Compound, System, Functional, Remark, Result
ErGa2 on a GaN (000-1) substrate, -, r2SCAN with HSE06 band edges, this method failed its lab check; 4f levels left out, barrier height ΦBn 1.20 eV; barrier height ΦBp 1.95 eV
Ca on a GaP (001) substrate, -, r2SCAN with HSE06 band edges, this method failed a lab check: a barrier's change between two contacts on one III–V crystal; this method failed a lab check: a barrier's change between two nitrides or other such compounds on Si or Ge, barrier height ΦBn 0.70 eV; barrier height ΦBp 1.54 eV
Ta(110) on ZrO2(001) (baddeleyite structure), -, r2SCAN+rVV10 with HSE06 band edges, -, barrier height ΦBn 1.02 eV
Dy on an InAs (110) substrate, -, r2SCAN with HSE06 band edges, this method failed a lab check: a barrier's change between two contacts on one III–V crystal; this method failed a lab check: a barrier's change between two nitrides or other such compounds on Si or Ge; 4f levels left out, barrier height ΦBn -0.41 eV; barrier height ΦBp 0.66 eV
NbIr3 (111) [Pm-3m]/SnSe (100) [Pnma], -, r2SCAN+rVV10 with HSE06 band edges, this method failed a lab check: a barrier's change between two metals on one substrate, barrier height ΦBn 0.22 eV; barrier height ΦBp 0.76 eV
Se in place of Si at the interface of TiSi(101) on Si(001), 1.69×10¹⁴ per cm², HSE06 hybrid DFT, a nearly equal site gives another shift; an idealized interface; the same calculation in r2SCAN failed its lab check, n-type SBH 0.59 eV; ΦBp 0.57 eV
I41md NbP(001) on P-43m Cu3NbS4(100), -, r2SCAN+rVV10 with HSE06 band edges, this method failed a lab check: a barrier's change between two metals on one substrate, barrier height ΦBn 1.10 eV; barrier height ΦBp 1.48 eV
LaRh2 (100) [Fd-3m]/AlInP2 (100) [P-4m2] [zincblende (110)], -, r2SCAN+rVV10 with HSE06 band edges, this method failed a lab check: a barrier's change between two metals on one substrate, barrier height ΦBn 1.30 eV; barrier height ΦBp 0.88 eV
TaC (100) [Fm-3m]/SrIn2O4 (001) [Pnma], -, r2SCAN+rVV10 with HSE06 band edges, this method failed a lab check: a barrier's change between two metals on one substrate, barrier height ΦBn -0.08 eV; barrier height ΦBp 3.57 eV
LaIr2 on a ZnO (0001) substrate, -, r2SCAN with HSE06 band edges, this method failed its lab check, barrier height ΦBn -0.08 eV; barrier height ΦBp 2.58 eV
Ni2P on a Si (110) substrate, -, r2SCAN with HSE06 band edges, this method failed its lab check, barrier height ΦBn 0.54 eV; barrier height ΦBp 0.57 eV
In(101) on Ta2O5(110) (B-type pentoxide structure), -, r2SCAN+rVV10 with HSE06 band edges, -, barrier height ΦBn 1.32 eV
amorphous La0.7Nb0.3O1.8 on monolayer MoS2, -, r2SCAN with hybrid band edges, a learned potential made the glass; this method failed its lab check, band offset CBM(La0.7Nb0.3O1.8) − CBM(MoS2) 3.017 eV; band offset VBM(MoS2) − VBM(La0.7Nb0.3O1.8) 0.274 eV
Fm-3m VN(100) on F-43m CdSe(100), -, r2SCAN+rVV10 with HSE06 band edges, this method failed a lab check: a barrier's change between two metals on one substrate, barrier height ΦBn -0.10 eV; barrier height ΦBp 1.49 eV
InAlAs2 channel with an a-Al0.8Si0.2O0.36N0.83 dielectric, -, r2SCAN with hybrid band edges, a learned potential made the glass; this method failed its lab check, band offset CBM(Al0.8Si0.2O0.36N0.83) − CBM(InAlAs2) 1.475 eV; band offset VBM(InAlAs2) − VBM(Al0.8Si0.2O0.36N0.83) 1.726 eV
NiB (010) [Cmcm]/AlNbO4 (001) [C2/m], -, r2SCAN+rVV10 with HSE06 band edges, this method failed a lab check: a barrier's change between two metals on one substrate, barrier height ΦBn 1.04 eV; barrier height ΦBp 4.07 eV